DFT results

Within r2SCAN molecular dynamics, the recoil ejection of N from the surface of initially bare Cu(111), then modified (added N: 4.6 per nm²) (kick along the outward normal to the N atom, which has 4 N-Cu bonds to the surface and lies 0.03 Å below the highest atom, 0.66 nm² cell at 0 K, one trajectory after a recoil of 5.551 eV) is found to have an instantaneous restoring force experienced by N at time 6.31 fs of 3.19 eV/Å, an instantaneous restoring force experienced by N at time 13.8 fs of 3.60 eV/Å, an instantaneous restoring force experienced by N at time 24.16 fs of 1.54 eV/Å, an instantaneous restoring force experienced by N at time 35.41 fs of 0.73 eV/Å, an instantaneous restoring force experienced by N at time 51.41 fs of 0.33 eV/Å and an instantaneous restoring force experienced by N at time 71.06 fs of 0.10 eV/Å.